{"formula": "SrAgAs", "sg": "P21/m", "xc": "r²SCAN", "NN Ag–As separation [angstrom]": 2.76, "NN Sr–As separation [angstrom]": 3.11}